Computed values

monoclinic ZrO2, defect pair of C incorporated on the O sublattice and Sc incorporated on the Zr sublattice (C_O–Sc_Zr), charge 0, spin 1/2, on the O site with 3 Zr at a mean 2.09 Å, about C1 symmetry, nucleus: Zr with 6 O at 2.04 to 2.34 Å and 1 C at 2.41 Å, 2.41 Å from the atom with the most spin by DD-PBE0 on HSE06 geometries (remark: this charge is never the stable one; the isotropic part lacks core polarization) → Zr-91 spin-dipolar hyperfine constant A_dip (A∥ = A_iso + 2A_dip) -4.02 MHz